Calculated properties

Crystal, Space group, System, Theory, Remark, Binding energy Eb of the defect pair (negative for attraction) [eV]
FeIn₇Se₈, P3m1, dopants close together, BEEF-vdW, doubtful: it includes the strain energy of another functional's geometry, -0.057